PET-OMat-S (machine-learned potential) run on PtNiGeSi [P4mm, no. 99], (110)-oriented surface, slab thickness = 9.5 Å finished: surface formation energy = 0.5 J/m^2
revPBE run on Li4MnVCo2P4 [I-42m, no. 121] (remark: doubtful: it includes the strain energy of another functional's geometry) finished: formation energy referenced to the P-4m2 phases of Li2MnCoP2 and Li2VCoP2 = -0.141 meV/atom
PET-OMat-S (machine-learned potential) run on Sr2H2ClBr [P4mm], neutral Br-on-Cl antisite, 24-atom cell, from the pure elements finished: formation enthalpy = 0.6 eV
rev-vdW-DF2 run on Sr2PdO3 [Immm], (001) surface, 6.4 Å film finished: ionisation energy = 3.1 eV
PBE run on ordered Al0.5In0.5P0.5As0.5 [Pm, no. 6] finished: atomic volume = 25 Å3/atom
r2SCAN run on ordered Sn0.2Si0.3Ge0.5 [Cm, no. 8], substitutional bismuth impurity at the tin site (Bi_Sn) (site 2 of 2), 1-in-6 replacement (remark: doubtful: it includes the strain energy of another functional's geometry) finished: energy of substitution = 1.1 eV
PBEsol run on ZrHf2CN2 [C2] (remark: doubtful: it includes the strain energy of another functional's geometry) finished: formation energy per atom = -1.8 eV atom⁻¹
PBEsol+D3(BJ) run on Na6CdCl8 [Fm-3m] finished: formation energy per atom = -1.9 eV atom⁻¹
PBE run on Zr2CoP [P2_1/m, no. 11], (010)-oriented surface, slab thickness = 7.3 Å finished: WF = 3.5 eV
PBE run on GeC2O6 [C222, no. 21] (remark: doubtful) finished: hole effective mass mh* harmonically averaged over directions = 2.372 m₀
LDA run on Si2CGe [P3m1, no. 156], (11-20)-oriented surface, slab thickness = 6.9 Å finished: ionisation energy = 4.7 eV
LDA run on Ge5Si2C3 [R3m], (11-20) surface, 5.2 Å film (remark: doubtful: it includes the strain energy of another functional's geometry) finished: surface formation energy = 1.0 J/m^2
r2SCAN run on ordered ZnSn0.5Si0.5O3 [R3, no. 146], substitutional silver impurity at the zinc site (Ag_Zn) (3-fold site), 1-in-8 replacement finished: cell spin magnetic moment = 1 μB, highest spin magnetic moment among all atomic sites = 0.410 μB
PBE+D3 run on ordered Zn0.75Cd0.25S0.75Se0.25 [Amm2, no. 38] finished: atomic volume = 22 Å3/atom
rVV10 run on PbSnSe2Te [R3m], neutral Te vacancy, 35-atom cell, from the pure elements finished: formation enthalpy = 0.6 eV
LDA run on ordered Ta0.5Nb0.5C [P-6m2, no. 187] finished: lattice parameter a = 3.662 Å, length of lattice vector c = 4.366 Å, density = 9.758 g/cm³, mean distance to the closest neighbouring atom = 2.114 Å, shortest interatomic contact = 2.114 Å